We ran PBEsol on Cd4S2SeTe (I-4) and found that its mh* (harmonic average over directions) is 0.205 m_e and its median photon energy of the optical transitions is 4.534 eV.
We ran r²SCAN on GaAlFe4Ti2 (Pmma) (2 + 2 superlattice) (remark: doubtful) and found that its DOS within ~0.4 eV of EF is 0.651 states/eV per atom, its spin polarisation of the electronic states near the Fermi level is -15.81 % and its maximum local spin moment is 2.043 μ_B.
When ScLuH2Br4 (P-6m2) (1 + 1 superlattice) is calculated with PET-OMAD-S+D3(BJ) (machine-learned potential), the bulk modulus B0 is 35 GPa.
When RuOsN4 (P2/m) (1 + 1 superlattice) is calculated with HSEsol, the calculated bandgap is 0.00 eV.